| Compound | Symmetry | System | Theory | Remark | Electron affinity [eV] |
|---|---|---|---|---|---|
| Ca4Al2Si2O11(20-1) slab | C2, no. 5 | outermost layer a half-occupied layer of Ca, subsurface O, from the bulk band edges | DFT (r2SCAN) | - | 0.04 |
| half-Heusler YNiBi(110) slab | - | outermost layer YNiBi, subsurface YNiBi, from the bulk band edges | DFT (r2SCAN) | - | 3.30 |
| K3AuO | Pm-3m | (110) surface, ending in half a plane of K over KAuO, from the bulk band edges | r2SCAN+rVV10 | The ionisation energy lies outside the usual range, so it may be wrong | 1.13 |
| anti-Ruddlesden-Popper Ca4Sb2O | I4/mmm | (101) surface, ending in Ca over Sb, from the bulk band edges | r2SCAN+rVV10 | - | 2.02 |
| GeSe2(010) slab | Fdd2, no. 43 | outermost layer Ge, subsurface Se, from the bulk band edges | r2SCAN+rVV10 | - | 3.99 |
| SrCa3Sn2 | Pmc21 | (001) surface, ending in Ca over Ca and Sn, from the bulk band edges | hybrid DFT (HSE06) | - | 2.12 |
| NaGaH4 | Cmcm | (100) surface, ending in H over NaGaH2, from the bulk band edges | DFT (r2SCAN) | - | 1.71 |
| SrCr2(P2O7)2 | P-1 | (001) surface, ending in half a plane of SrCr over O, from the bulk band edges | hybrid DFT (HSE06) | - | 1.00 |
| Na2Sn(OH)6(10-11) slab | R-3, no. 148 | outermost layer OH, subsurface Na, from the bulk band edges | hybrid DFT (HSE06) | - | 0.98 |
| Ho2Sn2O7(110) slab | Fd-3m, no. 227 | outermost layer a half-occupied layer of O, subsurface a half-occupied layer of HoSn, a half-occupied layer of O and HoSnO3, from the bulk band edges | hybrid DFT (HSE06) | 4f levels left out | 2.62 |
| Sr3MnSn2O9 | P-3m1 | (10-10) surface, ending in half a plane of O over SrMnO, from the bulk band edges | hybrid DFT (HSE06) | - | 4.41 |
| AgMg2InSe4(001) slab | I-42m, no. 121 | outermost layer a half-occupied layer of Mg, subsurface 2 Se, from the bulk band edges | r2SCAN+rVV10 | - | 5.27 |